First-principles data

formula  symmetry  case  method  remark  result
TiWHf2O8  Cmm2  (100)-oriented surface, 10.0 Å film  r2SCAN  -  mean nearest-neighbour distance 1.945 Å; film thickness (nucleus to nucleus) 9.355 Å; shortest interatomic distance 1.770 Å
Ga2ZnCuLa  I-4m2  neutral Cu antisite on the Ga site (Cu_Ga), 25-atom cell  HSE06  -  electronic density of states near the Fermi level (within about 0.4 eV) 0.392 states/eV per atom
NiIrScMg  F-43m  (110)-oriented surface, 6.6 Å film  HSE06  -  calculated electronic band gap 0.00 eV
LaGeI  P-3m1  sheet, 1 layer  r2SCAN+D3(BJ)  -  energy of cleavage 0.21 J m⁻²
Ge4C  C2/m  (110)-oriented surface, 14.4 Å film  HSE06  doubtful: it includes the strain energy of another functional's geometry  surface energy σ 0.98 J m⁻²
MgZn2Hg2Se2Te3  P1  -  SOGGA11-X  -  calculated electronic band gap 2.72 eV
ilmenite-type TiZnO3  -  Zn-site Si (Si_Zn), 1 in 8  MACE-MPA-0+D3(BJ) (machine-learned potential)  -  substitution energy -1.57 eV
MgTaRh2  P4/mmm  W substituting for Ta, 1 in 8  rMS-RPBEl  -  electronic density of states near the Fermi level (within about 0.4 eV) 0.534 states/eV per atom